DFT results

1. antiperovskite Sr3SnO, +1.6% uniaxial strain along [001]: AM05 lowest q = 0 optical phonon frequency ν_opt (minus sign if imaginary) 80.55 1/cm
2. trigonal Li2ZrF6: r2SCAN lowest q = 0 optical phonon frequency ν_opt (minus sign if imaginary) 165.3 1/cm, average high-frequency dielectric constant 2.267, polarization-averaged long-wavelength refractive index 1.506, birefringence Δn (n_e − n_o) 0.009